Computed values

Q: What does PBEsol give for K2CdO2 in I4/mmm?
A: The orientationally averaged refractive index in the long-wavelength limit is 1.811.

Task: estimate the PBEsol result for KNa<sub>4</sub>CuO<sub>2</sub>Se in P4/mmm, No. 123.
Answer: orientationally averaged refractive index in the long-wavelength limit 1.909

Q: What does PBEsol give for InScO<sub>3</sub> in R32, No. 155?
A: The orientationally averaged refractive index in the long-wavelength limit is 2.191 and the extraordinary minus ordinary refractive index is -0.082.

Task: estimate the PBEsol result for MgCdZn<sub>2</sub>S<sub>4</sub> in P-42m, No. 111.
Answer: orientationally averaged refractive index in the long-wavelength limit 2.369

Task: estimate the PBEsol result for Sr<sub>2</sub>Sn<sub>4</sub>TeS<sub>5</sub> in C2, No. 5 (remark: doubtful).
Answer: orientationally averaged refractive index in the long-wavelength limit 4.148

Q: What does PBEsol give for KAlSe<sub>2</sub> in R-3m, No. 166?
A: The orientationally averaged refractive index in the long-wavelength limit is 2.469 and the extraordinary minus ordinary refractive index is -0.322.

Q: What does PBEsol give for GaAl4P5 in I-4?
A: The orientationally averaged refractive index in the long-wavelength limit is 2.955.

Task: estimate the PBEsol result for CaMgSe<sub>2</sub> in R-3m, No. 166.
Answer: orientationally averaged refractive index in the long-wavelength limit 2.504 and extraordinary minus ordinary refractive index 0.010

Task: estimate the PBEsol result for MgInAlSe4 in I-4.
Answer: orientationally averaged refractive index in the long-wavelength limit 2.498

Task: estimate the PBEsol result for CdGa<sub>2</sub>O<sub>4</sub> (cadmium gallium oxide) in P-42m, No. 111.
Answer: orientationally averaged refractive index in the long-wavelength limit 2.005

Task: estimate the PBEsol result for zincblende aluminum monophosphide ((111) plane strained biaxially by -3%).
Answer: orientationally averaged refractive index in the long-wavelength limit 2.885 and extraordinary minus ordinary refractive index 0.044
In experiments on unstrained AlP (zincblende, F-43m), the refractive index is 3 (298 K).

Q: What does PBEsol give for Be2PN3 in Cmc21?
A: The orientationally averaged refractive index in the long-wavelength limit is 2.162.

Task: estimate the PBEsol result for ScSn2NbO6 in Amm2.
Answer: orientationally averaged refractive index in the long-wavelength limit 2.507

Task: estimate the r2SCAN result for MgY<sub>4</sub>Se<sub>7</sub> in Cm, No. 8.
Answer: orientationally averaged refractive index in the long-wavelength limit 2.678

Q: What does PBEsol give for KYS<sub>2</sub> in R3m, No. 160?
A: The orientationally averaged refractive index in the long-wavelength limit is 2.230 and the extraordinary minus ordinary refractive index is -0.280.

Q: What does PBEsol give for Be2Cd2SeTe3 in Fmm2?
A: The orientationally averaged refractive index in the long-wavelength limit is 2.847.

Task: estimate the PBEsol result for SnGeSi<sub>2</sub>O<sub>8</sub> in Cmmm, No. 65.
Answer: orientationally averaged refractive index in the long-wavelength limit 1.996

Q: What does PBEsol give for CaB<sub>2</sub>SiO<sub>6</sub> in R-3, No. 148?
A: The orientationally averaged refractive index in the long-wavelength limit is 1.783 and the extraordinary minus ordinary refractive index is -0.102.

Q: What does PBEsol give for Al<sub>5</sub>P<sub>4</sub>Sb in I-4, No. 82?
A: The orientationally averaged refractive index in the long-wavelength limit is 3.045.

Task: estimate the PBEsol result for CsInO<sub>2</sub> in R-3m, No. 166.
Answer: orientationally averaged refractive index in the long-wavelength limit 2.152 and extraordinary minus ordinary refractive index -0.085

Q: What does PBEsol give for NaLaSSe in R3m, No. 160?
A: The orientationally averaged refractive index in the long-wavelength limit is 2.396 and the extraordinary minus ordinary refractive index is -0.303.

Task: estimate the PBEsol result for Cu<sub>2</sub>GaBS<sub>4</sub> in I-4, No. 82.
Answer: orientationally averaged refractive index in the long-wavelength limit 2.931

Task: estimate the PBEsol result for MgCdZnS<sub>3</sub> in P6<sub>3</sub>mc, No. 186.
Answer: orientationally averaged refractive index in the long-wavelength limit 2.329

Q: What does r2SCAN give for Na2CdZn3AlGaSe8 in P1 (on the lattice of Na2CdZn3AlGaS8)?
A: The orientationally averaged refractive index in the long-wavelength limit is 2.365.

Task: estimate the PBEsol result for CsScO<sub>2</sub> in R-3m, No. 166.
Answer: orientationally averaged refractive index in the long-wavelength limit 2.150 and extraordinary minus ordinary refractive index -0.095

Q: What does PBEsol give for Ga<sub>3</sub>SnCN<sub>3</sub> in Pm, No. 6 (remark: doubtful: two programs disagree under PBEsol)?
A: The orientationally averaged refractive index in the long-wavelength limit is 2.683.

Q: What does PBEsol give for LiAlS<sub>2</sub> (lithium aluminum disulfide) in P-4m2, No. 115?
A: The orientationally averaged refractive index in the long-wavelength limit is 2.098 and the extraordinary minus ordinary refractive index is -0.089.

Task: estimate the PBEsol result for KBSiS<sub>4</sub> in I-4, No. 82.
Answer: orientationally averaged refractive index in the long-wavelength limit 2.231 and extraordinary minus ordinary refractive index -0.059

Q: What does LDA give for TaIrSn in F-43m, No. 216?
A: The orientationally averaged refractive index in the long-wavelength limit is 4.325 and the extraordinary minus ordinary refractive index is 0.000.

Q: What does PBEsol give for CsCu3Se2 in P-3m1?
A: The orientationally averaged refractive index in the long-wavelength limit is 2.396.

Q: What does PBEsol give for MgGeO3 in R32?
A: The orientationally averaged refractive index in the long-wavelength limit is 1.967 and the extraordinary minus ordinary refractive index is 0.035.
In experiments on MgGeO3 (phase not stated), the refractive index is 1.759 (at 589 nm, greatest principal value).

Q: What does PBEsol give for BaLaO<sub>2</sub>Cl in P4mm, No. 99?
A: The orientationally averaged refractive index in the long-wavelength limit is 1.862 and the extraordinary minus ordinary refractive index is -0.126.